the first transition state in the aqueous cleavage of the Ga-P bond of Ga(OH)2(H2O)-PH2 (a cluster model of GaP) by HF2⁻, 3 further explicit waters, etchant at 1 mol/L, a path on which the metal first binds the new group; at this point: Ga-F forms and H transfer | ωB97M-V/SMD//B3LYP-D4 | Ga-P Wiberg bond order (bond to the leaving group): 0.96 | intrinsic atomic orbital charge on the central Ga: 1.09 e | intrinsic atomic orbital charge on the leaving P: -0.20 e | Ga-F Wiberg bond order (forming bond): 0.16
second transition state in the aqueous cleavage of the Ga-P bond of Ga(OH)2(H2O)-PH2 (a cluster model of GaP) by acid hydrolysis with H3O⁺, no further explicit waters, etchant at 1 mol/L, hydrolysis; at this point: Ga-P breaks | ωB97M-V/SMD//B3LYP-D4 | Ga-P Wiberg bond order (bond to the leaving group): 0.10 | intrinsic atomic orbital charge on the central Ga: 1.42 e | intrinsic atomic orbital charge on the leaving P: 0.07 e
second intermediate in the aqueous oxidation of the Ga-P bond of Ga(OH)2(H2O)-PH2 (a cluster model of GaP) by HO2⁻, 3 further explicit waters, etchant at 1 mol/L, multistep oxidation; at this point: with the bond whole and no new group other than water on the metal after the oxidant has split | ωB97M-V/SMD//B3LYP-D4 | Ga-P Wiberg bond order (bond to the leaving group): 0.72 | intrinsic atomic orbital charge on the central Ga: 1.12 e | intrinsic atomic orbital charge on the leaving P: 0.89 e
Ga-P scission intermediate (GaP model cluster: Ga(OH)2(H2O)-PH2, etching species: OH⁻, solvent: water), 2 further explicit waters, etchant at 1 mol/L, hydrolysis; at this point: with the bond broken and no new group other than water on the metal | ωB97M-V/SMD//B3LYP-D4 | Ga-P Wiberg bond order (bond to the leaving group): 0.03 | intrinsic atomic orbital charge on the central Ga: 1.36 e | intrinsic atomic orbital charge on the leaving P: -0.65 e